Calculated properties

Q: What does rev-vdW-DF2 give for an adlayer of atomic H on Mo(111) (1.2 nm² cell)?
A: The E_form per adsorbate (mean, 0.8 nm⁻², H2(g) reference) is -0.56 eV, the E_form per adsorbate (mean, 2.5 nm⁻², H2(g) reference) is -0.59 eV, the E_form per adsorbate (mean, 5.8 nm⁻², H2(g) reference) is -0.60 eV, the E_form per adsorbate (mean, 8.3 nm⁻², H2(g) reference) is -0.57 eV, the E_form per adsorbate (mean, 11.6 nm⁻², H2(g) reference) is -0.54 eV and the E_form per adsorbate (mean, 14.1 nm⁻², H2(g) reference) is -0.51 eV.

Task: estimate the r²SCAN-D4//ωB97X-D3(BJ) result for gaseous Ni(EtCp)F (name: (ethylcyclopentadienyl)fluoronickel) (remark: the singlet is spin-contaminated, so the true gap is probably about twice this).
Answer: relative electronic energy of the singlet (triplet = 0) 0.42 eV

Task: estimate the r²SCAN + Boltzmann transport with a constant relaxation time result for ZrReSi (space group P-62m) (r2SCAN structure) (remark: this method missed its lab check on Hall coefficients for a constant mean free path; so anisotropic that a polycrystal's value can lie far from the mean).
Answer: low-field Hall coefficient R0 for H ∥ a at T = 295 K 6.59 ×10⁻¹⁰ m³/C, low-field ordinary Hall coefficient RH at 295 K for B ∥ c 28.6 ×10⁻¹⁰ m³/C and orientationally averaged weak-field ordinary Hall coefficient at 295 K 13.9 ×10⁻¹⁰ m³/C

Task: estimate the scalar-relativistic MP2 result for a neutral Cs atom interacting with a neutral W atom in vacuum (head-on impact, CM-frame energies, lowest electronic state obtained) (remark: not checked against measurements; lacks spin-orbit coupling, which matters here).
Answer: minimum interatomic separation R_min in a collision at 1 eV 2.334 Å, minimum interatomic separation R_min in a collision at 3 eV 2.118 Å, minimum interatomic separation R_min in a collision at 10 eV 1.845 Å, minimum interatomic separation R_min in a collision at 30 eV 1.583 Å and minimum interatomic separation R_min in a collision at 100 eV 1.285 Å

Q: What does r²SCAN+rVV10 give for the ligand transfer F* + HCl → Cl* + HF, which hands Cl to a top Zr atom (originally bonded to 5 F and 3 O) on fluorine-terminated m-ZrO2(-111) with a F surface density of 18.0 nm⁻² (1.33 nm² supercell) (remark: not checked against measurements; the ligand ends on another atom; the starting site has a lower form; the surface is metastable, as it has a lower form)?
A: The overall reaction energy, separated reactants to separated products is 0.39 eV.

Task: estimate the PBEsol ΔSCF on r²SCAN+rVV10 geometries result for an O atom (in C8H20HfO4; bonded to C and Hf, and to Si of the surface) of reacted Hf(OEt)4 (split into C6H15HfO3 (on O) and C2H5O (on Si)) on amorphous SiO2 bearing 4.1 OH groups per square nanometer (surface coverage 0.34 nm⁻²) (remark: its lab check passed, but had no case like this; one small patch, and a learned potential made the glass; the surface is metastable, as it has a lower form; other products may be lower).
Answer: O 1s XPS peak position on a binding-energy scale zeroed at the adsorbate-free surface's vacuum level and calibrated with one measured line 538.35 eV and O 1s binding energy shift relative to the substrate peak 0.19 eV

Task: estimate the ωB97X-D3(BJ) result for gas-phase ligand exchange between InF3 and Zn(C2H5)2 to form In(C2H5)F2 and Zn(C2H5)F.
Answer: R_In–F (reacting bond in reactant 1) 1.92 Å, Mayer bond order of the reacting In-F bond in the first reactant 0.91, net charge on the In atom in reactant 1 by Hirshfeld partitioning 0.99 e, Zn–C bond length (reacting bond, second reactant) 1.96 Å, Mayer's bond order for the reacting zinc-carbon bond in the second-listed reactant 0.97 and Hirshfeld partial charge on the Zn atom of the second reactant 0.48 e

Q: What does r²SCAN+rVV10 give for a free-standing (101) film of 16 cation layers cut from polar orthorhombic (Pca21) Hf0.5Zr0.5O2 (polar axis c, Hf and Zr in alternate planes, bare) (remark: not checked against measurements; unsure, as the film's gap is nearly or fully closed in r2SCAN+rVV10; it may have no barrier to the lower form; only metastable)?
A: The vacuum-level shift on going from the negatively to the positively polarised face is -4.65 eV.